Simulation summary

YBi3C6N12 [R3] by DFT (r2SCAN) => ΔH_mix relative to Y2C3N6 (R-3c) and Bi2C3N6 (R-3c) -1.345 meV per atom